Simulation summary

epsilon-indium monoselenide, Re at the In position (site 2 of 2), 1 in every 16 substituted; rVV10 (remark: doubtful: the moment doesn't fit the electron count, so bands are partly filled on this k-mesh); net spin moment of the cell: 1.556 μB; largest spin moment on one atom: 0.804 μB
hexagonal K₄Na₂AsBi (#187), Sn at the Bi position, 1 in every 4 substituted; mBEEF (remark: doubtful); net spin moment of the cell: 1 μB
monoclinic Sc₄Al₃N₇ (#8), neutral Al vacancy defect (site 3 of 3), cell size N_atoms = 42; DFT (LDA); net spin moment of the cell: 1.011 μB; largest spin moment on one atom: 0.241 μB
tetragonal Ba₂Ag₂SeTeF₂ (#99), Bi at the Se position, 1 in every 4 substituted; hybrid DFT (HSE06) (remark: doubtful); net spin moment of the cell: 1 μB
orthorhombic strontium stannate (#74), P at the O position (4-fold site), 2.78% P doping; DFT (PBEsol); net spin moment of the cell: 1 μB; largest spin moment on one atom: 0.441 μB
monoclinic Si₂GeN₄ (#11), neutral N vacancy defect (site 2 of 4), cell size N_atoms = 28; DFT (PBEsol) (remark: doubtful); net spin moment of the cell: 0.333 μB; largest spin moment on one atom: 0.071 μB
In6Ga2TeSe7, Hg substituting for In (site 3 of 6) in a sheet, 1 in 12; BLYP; net spin moment of the cell: 0.983 μB; largest spin moment on one atom: 0.083 μB
tetragonal MgV₂O₄ (#141), Cd at the vanadium position, 1 in every 8 substituted; HISS; net spin moment of the cell: 1 μB; largest spin moment on one atom: 1.673 μB